Calculated properties

## GaAl2PAs2 [I-4m2]
GFN1-xTB (tight binding) results
arithmetic mean of the Voigt and Reuss shear moduli: 32.04 GPa
VRH Young's modulus: 82.55 GPa
stiffness matrix element C11: 115.3 GPa
stiffness matrix element C12: 30.51 GPa
stiffness matrix element C13: 50.60 GPa
stiffness matrix element C33: 91.30 GPa

## Ca2PtAu5Al4 [Cmmm]
PET-OMAD-S (machine-learned potential) results
arithmetic mean of the Voigt and Reuss shear moduli: 43.42 GPa
VRH Young's modulus: 114.3 GPa
max. Γ phonon freq. (computed cell): 358.4 cm-1
Poisson's ratio (Hill): 0.316
longitudinal sound speed in the polycrystalline material: 4.002 km/s
polycrystalline transverse sound velocity: 2.075 km/s

## Mo4Ag [I4/m]
DFT-PBEsol results
arithmetic mean of the Voigt and Reuss shear moduli: 69.62 GPa
VRH Young's modulus: 190.1 GPa
stiffness matrix element C11: 327.3 GPa
stiffness matrix element C12: 168.2 GPa
stiffness matrix element C13: 195.2 GPa
stiffness matrix element C33: 348.4 GPa

## YNi3Zn2 [P6/mmm]
MACE-MPA-0 (machine-learned potential) results
arithmetic mean of the Voigt and Reuss shear moduli: 57.01 GPa
VRH Young's modulus: 145.1 GPa
stiffness matrix element C11: 168.0 GPa
stiffness matrix element C12: 54.19 GPa
stiffness matrix element C13: 77.65 GPa
stiffness matrix element C33: 219.0 GPa

## LaAsS2 [Cm]
DFT (r2SCAN) results
arithmetic mean of the Voigt and Reuss shear moduli: 12.54 GPa
VRH Young's modulus: 32.06 GPa
Poisson's ratio (Hill): 0.279
longitudinal sound speed in the polycrystalline material: 3.316 km/s
polycrystalline transverse sound velocity: 1.836 km/s

## KMnF2Cl2 [P4/mmm]
PET-OMat-S (machine-learned potential) results
arithmetic mean of the Voigt and Reuss shear moduli: 19.80 GPa
VRH Young's modulus: 50.99 GPa
stiffness matrix element C11: 91.63 GPa
stiffness matrix element C12: 17.36 GPa
stiffness matrix element C13: 20.54 GPa
stiffness matrix element C33: 64.18 GPa

## Cs2ZnSnCl6 [Fm-3m]
PET-MAD-S 1.6 (machine-learned potential) results
arithmetic mean of the Voigt and Reuss shear moduli: 14.49 GPa
VRH Young's modulus: 37.71 GPa
stiffness matrix element C11: 54.77 GPa
stiffness matrix element C12: 20.07 GPa
stiffness matrix element C44: 12.84 GPa
Poisson's ratio (Hill): 0.301

## Na8Se3O [Pm-3m]
PET-OMAD-S (machine-learned potential) results
arithmetic mean of the Voigt and Reuss shear moduli: 13.43 GPa
VRH Young's modulus: 34.53 GPa
max. Γ phonon freq. (computed cell): 249.3 cm-1
Poisson's ratio (Hill): 0.285
longitudinal sound speed in the polycrystalline material: 4.106 km/s
polycrystalline transverse sound velocity: 2.250 km/s

## KLiSO4 (lithium potassium sulphate) [F-43m]
DFT-PBEsol results
arithmetic mean of the Voigt and Reuss shear moduli: 6.63 GPa
VRH Young's modulus: 18.91 GPa
stiffness matrix element C11: 43.92 GPa
stiffness matrix element C12: 41.77 GPa
stiffness matrix element C44: 17.30 GPa

## Sn3S5Se [Cm]
PET-MAD-S 1.6+D3(BJ) (machine-learned potential) results
arithmetic mean of the Voigt and Reuss shear moduli: 21.56 GPa
VRH Young's modulus: 54.62 GPa
Poisson's ratio (Hill): 0.266

## Ba4BiP3O10 [P1]
SevenNet-0+D3(BJ) (machine-learned potential) results
arithmetic mean of the Voigt and Reuss shear moduli: 14.27 GPa
VRH Young's modulus: 38.71 GPa
Poisson's ratio (Hill): 0.356
longitudinal sound speed in the polycrystalline material: 3.488 km/s
polycrystalline transverse sound velocity: 1.648 km/s
elastic Debye temperature θD: 211.6 K

## CdHg3ZnSe5 [Imm2]
DFT-PBEsol results
arithmetic mean of the Voigt and Reuss shear moduli: 16.30 GPa
VRH Young's modulus: 44.42 GPa
Poisson's ratio (Hill): 0.363
longitudinal sound speed in the polycrystalline material: 3.253 km/s
polycrystalline transverse sound velocity: 1.510 km/s
elastic Debye temperature θD: 168.2 K

## Rh5Ni [P4/mmm]
MACE-MPA-0 (machine-learned potential) results
arithmetic mean of the Voigt and Reuss shear moduli: 130.4 GPa
VRH Young's modulus: 336.7 GPa
stiffness matrix element C11: 468.6 GPa
stiffness matrix element C12: 135.9 GPa
stiffness matrix element C13: 208.0 GPa
stiffness matrix element C33: 377.5 GPa

## Ru3Zn2Si [Cmmm]
SevenNet-l3i5 (machine-learned potential) results
arithmetic mean of the Voigt and Reuss shear moduli: 52.66 GPa
VRH Young's modulus: 145.0 GPa
Poisson's ratio (Hill): 0.377
longitudinal sound speed in the polycrystalline material: 5.335 km/s
polycrystalline transverse sound velocity: 2.373 km/s
elastic Debye temperature θD: 333.4 K

## BaAgAl3 [I4mm]
PET-OMAD-S (machine-learned potential) results
arithmetic mean of the Voigt and Reuss shear moduli: 29.37 GPa
VRH Young's modulus: 74.90 GPa
stiffness matrix element C11: 95.29 GPa
stiffness matrix element C12: 24.22 GPa
stiffness matrix element C13: 46.34 GPa
stiffness matrix element C33: 74.90 GPa

## SrVP2O8 [C2/m]
PET-OMat-S (machine-learned potential) results
arithmetic mean of the Voigt and Reuss shear moduli: 45.75 GPa
VRH Young's modulus: 112.6 GPa
Poisson's ratio (Hill): 0.231
longitudinal sound speed in the polycrystalline material: 6.189 km/s
polycrystalline transverse sound velocity: 3.662 km/s
elastic Debye temperature θD: 509.4 K